First-principles data

[HSE06 on r²SCAN+rVV10 geometries] Ga2Se2Te monolayer, α-In2Se3 structure, selenium-gallium-tellurium-gallium-selenium from the bottom, relaxed from a polar start, fourfold metal below and sixfold above (remark: not checked against measurements; the polar form is unstable; another form is lower than the polar one): vertical 2D polarization (up is positive) = -9.98 pC/m, out-of-plane electrostatic potential difference Δφ, vacuum above minus below = -1.127 V